Q: What does optB86b-vdW give for two WSSe layers sliding from AbA BcB to AbA CaC stacking, the top one Se-W-S and the bottom one S-W-Se from below (biaxial strain of +2%, stacking sequence read from the bottom up, capital letters denote anions) (remark: not checked against measurements)?
A: The strained lattice constant a (fixed at the isolated layer's value at this strain) is 3.296 Å, the shift in the vacuum electrostatic potential step, Δ(V_above − V_below) is 90.3 mV, the switchable 2D polarization (half the absolute change in out-of-plane dipole moment per unit area) is 0.400 pC/m, the C11 (2D, monolayer) is 118.7 N/m and the C12 (2D, monolayer) is 23.5 N/m.

Q: What does r2SCAN+rVV10 give for AP-stacked bilayer MgI₂ along the sliding path from AbC AcB to AbC BaC (stacking listed bottom to top, anions in uppercase)?
A: The lattice constant (fixed at the monolayer value) is 4.153 Å.